Simulation summary

formula, symmetry, case, theory, remark, result
gaseous CoO, -, name: cobalt monoxide, B2GP-PLYP-D3(BJ)//ωB97X-D3(BJ), not checked against measurements; spin-contaminated; a ground state's spin is unsure, adiabatic electron affinity 1.95 eV
one Ir interstitial in FSG (SiOF) with 7% F, -, "charge state 0, averaged over cells", HSE06 on r²SCAN geometries, not checked against measurements; the glass is a bond-switching model, barrier to migrate 10 Å from its lowest site 2.13 eV
reactant complex for gas-phase abstraction from MoO₂F₂ by CH₃ to give MoO₂F and CH₃F, -, calculated as a doublet, r²SCAN-D4//ωB97X-D3(BJ), not checked against measurements, enthalpy at 298 K relative to the separated reactants -11.2 kJ/mol
SiO₂/GaN stack with interfaces on the polar GaN faces, -, Ga atom (bonded to 1 H at 1.78 Å and 4 N at 1.98 to 2.02 Å; bonded to the added H; 4.0 Å into the GaN from the interface at the N face (000-1) of GaN) at interstitial H (charge -1; 4.6 Å into the GaN from the interface at the N face (000-1) of GaN) in a stack, r²SCAN ΔSCF on HSE06 geometries, atoms' shifts narrowly missed their lab check; one small model of the interface, core-level Ga 2p binding-energy shift (relative to the same atom without the defect) -0.74 eV
"Si(111), with one H on each top Si atom", -, "F atom (in CHF2; bonded to C; one of 2 alike) of reacted CF2 (turned into CHF2 (with H from the slab, on Si)), coverage 0.87 per nm²", r²SCAN ΔSCF on r²SCAN+rVV10 geometries, not checked against measurements; other products may be lower, core-level F 1s binding-energy shift (relative to F bonded to C in gaseous CF2) -4.24 eV; initial-state part of the F 1s shift (relative to F bonded to C in gaseous CF2) -1.93 eV; final-state (screening) part of the F 1s shift (relative to F bonded to C in gaseous CF2) -2.31 eV
"tetragonal (P42/nmc) ZrO2 with Si on 12.5% of the cation sites, with the dopants filling adjacent cation planes in turn, normal to the polar phase's a axis", -, "stress-free, Zr28Si4O64 cell", HSE06, "the same calculation in r2SCAN+rVV10 missed its lab check; the tetragonal cell is distorted, and is tetragonal only on average", mean static permittivity (at fixed strain) 28.7; lowest principal static permittivity (at fixed strain) 19.0; middle principal static permittivity (at fixed strain) 32.2; highest principal static permittivity (at fixed strain) 34.7
amorphous Al₂O₃ substrate (OH density 7.2/nm²) after the Mo(NtBu)2(NMe2)2 precursor chemisorbs on O-H* and loses one amido ligand as dimethylamine to leave O-Mo(NtBu)2(NMe2)*, -, "reaction Mo(NtBu)2(NMe2)* + H2 → MoH(NtBu)(NHtBu)(NMe2)*, lateral cell area 2.22 nm², under 10 Pa of gas", transition-state theory on HSE06-D3(BJ)//r²SCAN+rVV10, "not checked against measurements; one patch of a glass that a learned potential made; the precursor's own reaction is doubtful; the product can fall back, so it assumes a further step that takes 1 s; the slab has a lower form; with estimated vibrations", "log10 of the net rate per site in s⁻¹, ignoring competing reactions (150 °C) -17.7; log10 of the net rate per site in s⁻¹, ignoring competing reactions (250 °C) -13.9; log10 of the net rate per site in s⁻¹, ignoring competing reactions (350 °C) -12.6; log10 of the net rate per site in s⁻¹, ignoring competing reactions (450 °C) -12.5"
Co(PF₃)₂ adsorbed on the Co/Si-terminated CoSi₂(110) surface, -, -, RPBE//rev-vdW-DF2, the same calculation in rev-vdW-DF2 missed its lab check, "formation energy (against Co(s), HF(g), PH3(g) and H2(g)) -3.32 eV"
rutile (TiO₂), -, Ni substitutional on Ti (Ni_Ti), r²SCAN, -, "distance from the Ni atom to its nearest neighbour, O (charge -2) 2.01 Å; displacement of the Ni atom from the lattice site (charge -2) 0.00 Å"
interstitial N at the coincidence interface of Al3Sc(111) with N-terminated WC-type TaN(0001), -, "lowest-energy site, one solute atom per 0.87 nm², 1:4 surface unit cell match, twist angle 0°, TaN strain -1.6% and -1.6%", r²SCAN, "an idealized interface, with no sites tried inside the TaN", shortest N-Al distance from the solute 1.79 Å; shortest N-Sc distance from the solute 2.04 Å; Bader charge of the N solute -2.35 e; Voronoi volume of the N solute 10.2 Å³
the reaction Al(Me-amd)(C2H5)* → Al(Me-amd)* + C2H5* on Al/Ir-terminated IrAl(110), -, "Me-amd: N,N'-dimethylacetamidinate", RPBE//rev-vdW-DF2, this method puts whole depositions too far uphill, reaction energy (each species adsorbed separately) -0.88 eV
gas-phase reaction SiH3(NsBu2) → SiH2 + HNsBu2, -, -, transition-state theory on ωB97M(2)//PBE0-D3(BJ), not checked against measurements, log10 of the high-pressure rate constant in s⁻¹ (200 °C) -17.6; log10 of the high-pressure rate constant in s⁻¹ (300 °C) -12.2; log10 of the high-pressure rate constant in s⁻¹ (400 °C) -8.4
amorphous In-Ga-Zn oxide (In:Ga:Zn = 2:2:1), -, "Ga atom (bonded to 4 O; 2.85 Å from the defect) at interstitial H (charge +1; as a hydroxyl; nearest metals Ga at 2.3 Å, Zn at 2.6 Å, Ga at 2.9 Å, In at 3.1 Å and Ga at 3.2 Å)", r²SCAN, "not checked against measurements; a learned potential made the glass; includes a lasting rearrangement of the glass; without the cell's charged background, about 0.2 eV higher per unit of positive charge; with the core hole its sign may differ", initial-state Ga 1s binding-energy shift (relative to its element's mean in the defect-free film) 0.08 eV; initial-state Ga 1s binding-energy shift (relative to the same atom without the defect) 0.05 eV
gas-phase ligand exchange SiHCl3 + Al(N(CH3)2)3 → SiCl3N(CH3)2 + AlH(N(CH3)2)2, -, -, PBE0-D3(BJ)//ωB97X-D3(BJ), not checked against measurements, reaction enthalpy at 298 K -1.1 kJ/mol
a single W adatom on β-Si3N4(10-10) with 4.5 NH2 and 4.5 NH per nm², -, unreacted with the surface, GGA-PBEsol, the same calculation in r2SCAN+rVV10 missed its lab check; may include a change of the surface itself; rests on an intact structure that is metastable against reacting with the surface, binding energy against the free atom (positive if bound) 1.08 eV
cyclo[CH₂CH₂CH₂CH₂CH₂CH₂CHCH] adsorbed on θ-phase CuAl₂(001) with Al termination, -, -, rev-vdW-DF2, -, shortest bond from adsorbate C to surface Al 2.02 Å; longest C-C bond length within the adsorbate 1.55 Å
dissociation step *Mo(C₆H₆)₂ → *Mo(C₆H₆) + *C₆H₆ on the (321) facet of Mo, -, -, r²SCAN+rVV10//rev-vdW-DF2, the same calculation in rev-vdW-DF2 missed its lab check; DFT didn't follow the whole path, activation barrier from the adsorbed reactant 0.20 eV; energy of the transition state relative to the gas-phase reactant -5.20 eV
gas-phase dissociative ionization e⁻ + PH2(iPr) → PH2⁺ + iPr + 2 e⁻, -, -, r²SCAN-D4//ωB97X-D3(BJ), not checked against measurements, thermochemical threshold energy at 0 K 12.66 eV
reaction Rh(acac)(CO)2* + O* → Rh(acac)(CO)* + CO2* on Rh(111), -, acac: acetylacetonate, RPBE//rev-vdW-DF2, "the saddle is only one stage's, and another may be higher; DFT didn't follow the whole path", activation barrier from the separately adsorbed reactants 1.32 eV
face-centered cubic Co, -, substitutional Pd atom (Pd_Co), GGA-PBEsol, -, local moment on the solute 0.3 μB; change in the total moment from the defect -1.4 μB
gas-phase dissociative electron attachment e⁻ + disilazane → NSi2H6 + H⁻, -, -, CCSD(T)//ωB97X-D3(BJ), not checked against measurements, thermochemical threshold energy at 0 K 3.99 eV
HfO2/SiO2 on Si(001) (model 2), -, model's only O atom bonded to five Hf in the amorphous HfO2 in a stack, PBEsol on HSE06 geometries, atoms' shifts narrowly missed their lab check; one small model of the interface; includes this model's interface dipole, initial-state O 1s binding-energy shift (relative to the mean line inside the amorphous SiO2 on the channel's upper face) -0.73 eV
Si–Si bond oxidation by H₂O₂ in the presence of NH₃ in water (SiH₂(SiH₃)-SiH₃ cluster model of Si), -, "3 further explicit waters, etchant at 1 mol/L, its parts already together, an alternative to the lowest path found, one-step oxidation", LC-ωPBE-D3(BJ)/SMD//B3LYP-D4, this method missed its lab check, Gibbs energy barrier at 25 °C (largest rise from the reactants or any minimum reached first) 108.6 kJ/mol
clean Ti-terminated TiN(111) surface with an adsorbed Zn_5 cluster, -, "best structure from the search, no reaction with the substrate", RPBE, "the same calculation in r2SCAN+rVV10 missed its lab check; a larger cell may hold a lower, longer shape; the program warned about an electronic state; the slab's magnetism may be an artefact", energy to detach one atom as an isolated adatom 0.23 eV
amorphous oxide with a metal composition of In:Ga:Zn = 4:1:1, -, "O atom (bonded to 3 In and 1 Ga; 2.63 Å from the defect) at interstitial H (charge -1; as a hydroxyl; nearest metals Zn at 2.3 Å, In at 2.5 Å, In at 2.6 Å, In at 2.6 Å and In at 2.8 Å)", HSE06 on r²SCAN geometries, "such values missed their lab check; a learned potential made the glass; it may ionize in a larger cell; metals trap two of the electrons, and in HSE06 such forms are almost never as stable as charge +1", quadrupole coupling C_Q of ¹⁷O 2.76 MHz
α-AlF3(01-12) at its fivefold site, -, "reaction AlH3* → Al vacancy + AlH3(g) at a top Al atom (originally bonded to 5 F), 1.92 nm² cell", r²SCAN+rVV10, not checked against measurements, desorption energy of the etch product 3.92 eV
Cu at the coincidence interface of Rh(111) with bcc Ta(110), -, "interfacial solute density of one atom per 0.75 nm², 6:5 surface cells in coincidence at 19.5°, tantalum layer strained by -0.4% and -2.4%", r²SCAN, "this method missed its lab check; an idealized interface, with no sites tried inside the Ta; the host has moments that may be an artifact; the conductor would break within itself first", Rice-Wang change in the work of separation per solute atom (negative if embrittling) (solute on the Ta fracture surface) -0.14 eV; change in the work of separation per area (solute on the Ta fracture surface) -0.03 J/m²
"Si₃Ge:In (P-4m2, [In] = 7.5×10²⁰ cm⁻³, 2.08% of Si sites)", -, "ordered alloy, periodic array of neutral dopants, site beside 2 Si and 2 Ge, at the undoped r2SCAN lattice, site symmetry mm2", r²SCAN, "not checked against measurements; another form is close in energy, and other methods may prefer it", mean nearest-neighbor distance of In 2.542 Å; shortest nearest-neighbor distance of In 2.521 Å; longest nearest-neighbor distance of In 2.562 Å; displacement of In from the lattice site 0.03 Å; mean nearest-neighbor distance of the replaced atom in the undoped host 2.379 Å; mean linear lattice strain if the cell were freed 0.295 %
monoclinic HfO₂, #14, "H–C complex (Hᵢ–C_O), energetically preferred configuration in each charge state", r²SCAN, not checked against measurements, "lowest principal value of the elastic dipole (positive if it expands the crystal) (charge +3, Fermi level at the valence band top) -1.2 eV; middle principal value of the elastic dipole (positive if it expands the crystal) (charge +3, Fermi level at the valence band top) 8.7 eV; highest principal value of the elastic dipole (positive if it expands the crystal) (charge +3, Fermi level at the valence band top) 14.5 eV"
MoSi₂ (C11b) (211) twin boundary with Mo on Si sites, -, a single antisite in a boundary cell of area 0.85 nm², RPBE, not checked against measurements, Rice-Wang change in the work of separation per antisite atom (negative if embrittling) (antisite atom at its most stable site on either fracture surface) 0.26 eV
interstitial H in non-crystalline Ga-Zn oxide of metal ratio Ga:Zn = 2:1, -, -, HSE06 (relaxed in HSE06), a learned potential made the glass; not checked against measurements; the RPA puts such levels lower in energy, "standard deviation over samples of the transition level (+1/-1, between each charge's most stable site, counting only the hydride at -1) 0.22 eV; standard deviation over samples of the transition level (+1/-1, between each charge's most stable site) 0.17 eV"
short-circuited Pt(001)/BaTiO₃(001)/Pt(001) capacitor with a tetragonal P4mm film, -, "21 cation planes thick, ending in TiO2, fcc Pt strained to fit the film, abrupt single-domain model", LDA on r²SCAN+rVV10 geometries, "the same calculation in HSE06 missed its lab check; carriers spilled into the film in r2SCAN+rVV10, so barriers and fields reflect a pinned band edge, not the interface", electron barrier (interface that the polarization points away from) 0.24 eV; electron barrier (interface that the polarization points toward) -0.26 eV; hole barrier (interface that the polarization points away from) 1.53 eV; hole barrier (interface that the polarization points toward) 2.03 eV